First-principles data

1. Ge–Si bond oxidation in GeH(SiH₃)F-SiH₃ (SiGe cluster model) by aqueous H₂O₂, 3 additional explicit water molecules, 1 M etchant, stepwise oxidation: ωB97M-V/SMD//B3LYP-D4 (remark: this method missed its lab check; no saddle was found, so a constrained structure stands in for it) electronic energy of TS2 (Ge-Si bond cleavage) relative to the separated reactants 39.2 kJ mol⁻¹
2. wet-chemical oxidation of the Si-H bond in a Si(SiH₃)₂F-H cluster representing silicon by aqueous HO₂⁻, 3 additional explicit water molecules, 1 M etchant, stepwise oxidation: ωB97M-V/SMD//B3LYP-D4 (remark: this method missed its lab check; probably too high, as this functional overestimates saddles with a long O-O bond) electronic energy of the second transition state relative to the separated reactants (H-O forms, Si-H breaks, O-O breaks and H transfer) -13.5 kJ/mol
3. the aqueous cleavage of the Si-N bond of Si(NH2)2F-NHSiH3 (a cluster model of silicon nitride) by H2O2 (keeping its O-O bond), 3 further explicit waters, etchant at 1 mol/L, associative path: ωB97M-V/SMD//B3LYP-D4 (remark: this method missed its lab check; a structure keeps a stray imaginary mode) relative electronic energy of TS2 (H transfer, separated reactants as zero) -16.5 kJ mol⁻¹
4. the aqueous oxidation of the Si-C bond of Si(OH)3-CH3 (a cluster model of a low-k organosilicate) by H2O2 with F⁻, 3 further explicit waters, etchant at 1 mol/L, its parts already together, multistep oxidation: ωB97M-V/SMD//B3LYP-D4 (remark: this method missed its lab check; probably too high, as this functional overestimates saddles with a long O-O bond) electronic energy of the second transition state relative to the separated reactants (C-O forms, Si-C breaks, O-O breaks and H transfer) 116.9 kJ/mol
5. H₂O₂-mediated oxidation of the SiGe model compound Ge(SiH₃)₂F–H at the Ge–H bond in water, 3 additional explicit water molecules, 1 M etchant, stepwise oxidation: ωB97M-V/SMD//B3LYP-D4 (remark: this method missed its lab check; probably too high, as this functional overestimates saddles with a long O-O bond) electronic energy of the second transition state relative to the separated reactants (Ge-O forms, H-O forms, Ge-H breaks and O-O breaks) 94.5 kJ/mol
6. breaking of the Si-Ge bond in a cluster model of SiGe, Si(GeH₃)₃-GeH₃, on reaction with F⁻ in the aqueous phase, with 3 extra explicit water molecules and 1 M etchant, via an associative route: ωB97M-V/SMD//B3LYP-D4 (remark: this method missed its lab check; no saddle was found, so a constrained structure stands in for it) electronic energy of TS2 (Si-Ge bond cleavage) relative to the separated reactants 33.6 kJ mol⁻¹
7. H₂O₂-mediated oxidation of the SiGe model compound Si(GeH₃)F₂–H at the Si–H bond in water, 3 additional explicit water molecules, 1 M etchant, stepwise oxidation: ωB97M-V/SMD//B3LYP-D4 (remark: this method missed its lab check; probably too high, as this functional overestimates saddles with a long O-O bond) electronic energy of the second transition state relative to the separated reactants (H-O forms, Si-H breaks, O-O breaks and H transfer) 47.0 kJ/mol
8. Si-O bond breaking on silicon (modeled by the cluster SiH₂(SiH₃)-OH) by an aqueous H₃PO₄ etchant, with 3 extra explicit water molecules and 1 M etchant, via an associative route: ωB97M-V/SMD//B3LYP-D4 (remark: this method missed its lab check; no saddle was found, so a constrained structure stands in for it) electronic energy of TS2 (Si-O bond cleavage) relative to the separated reactants -15.7 kJ mol⁻¹
9. NH₂O⁻-induced Si–Si cleavage of SiH(SiH₃)₂-SiH₃ in water (cluster model for Si), with 3 extra explicit water molecules and 1 M etchant, via an associative route: ωB97M-V/SMD//B3LYP-D4 (remark: this method missed its lab check; no saddle was found, so a constrained structure stands in for it) TS2 electronic energy referenced to the free reactants (Si-Si bond-breaking step) 0.7 kJ mol⁻¹
10. OH⁻-induced splitting of SiH₃-GeH₃ (SiGe model cluster) at its Si–Ge bond under aqueous conditions, with 3 extra explicit water molecules and 1 M etchant, via an associative route: ωB97M-V/SMD//B3LYP-D4 (remark: this method missed its lab check; no saddle was found, so a constrained structure stands in for it) electronic energy of TS2 (Si-Ge bond cleavage) relative to the separated reactants -32.8 kJ mol⁻¹
11. aqueous cleavage of the Al-O bond of Al(OH)2(H2O)-OAl(OH)2(H2O) (a cluster model of Al2O3) by oxalic acid, pathway with the entering group first bound to the metal, at 1 M etchant with 3 more explicit waters: ωB97M-V/SMD//B3LYP-D4 (remark: this method missed its lab check; no saddle was found, so a constrained structure stands in for it; includes the metal's uptake of water; the metal may hold too few waters; forms with a further bridge, which can be much lower, were left out) ΔE‡_elec (separated reactants → TS2, Al–O bond formation) -96.7 kJ mol⁻¹
12. In(OH)₂(H₂O)–PH₂ + H2O (aqueous In–P cleavage, InP cluster model), model with 4 extra explicit waters, bond hydrolysis in pure water: ωB97M-V/SMD//B3LYP-D4 (remark: this method missed its lab check; no saddle was found, so a constrained structure stands in for it; includes the metal's uptake of water; the metal may hold too few waters) electronic energy of TS2 (In-P bond cleavage) relative to the separated reactants 52.3 kJ mol⁻¹